First-principles data

- NbMoS4 [Cm], point defect As_{S} (site 1 of 4), substitution level 1/24: GFN1-xTB (tight binding) (remark: doubtful: it relaxed to a cell whose proportions differ from the given one's by over 8%) density of states within about 0.4 eV of the Fermi level 0.602 states/eV per atom
- HfZr7C5N3 [Cm]: r2SCAN+rVV10 density of states within about 0.4 eV of the Fermi level 0.212 states/eV per atom
- TaSe2, sheet: PBE density of states within about 0.4 eV of the Fermi level 0.507 states/eV per atom
- LuAu2In [Fm-3m], point defect Cd_{In}, substitution level 1/8: WC density of states within about 0.4 eV of the Fermi level 0.388 states/eV per atom
- ZrAl3-type Pd3Tl [I4/mmm], Pb substituting for Tl, 25% Pb: rSCAN density of states within about 0.4 eV of the Fermi level 0.376 states/eV per atom
- rutile-type IrO2, neutral point defect V_{O}, supercell of 24 atoms: PBEsol (remark: doubtful: the average over energy may be far from the value at the Fermi level itself, and can even change the other way) density of states within about 0.4 eV of the Fermi level 0.473 states/eV per atom
- WN [P6_3/mmc], point defect Sb_{W} (site 2 of 2), substitution level 1/16: optB88-vdW density of states within about 0.4 eV of the Fermi level 0.362 states/eV per atom
- Ta10Ge3Si3 [Fmm2], neutral Ta vacancy (next to 2 Ge, 3 Si and 6 Ta), 32-atom cell: PBE density of states within about 0.4 eV of the Fermi level 0.370 states/eV per atom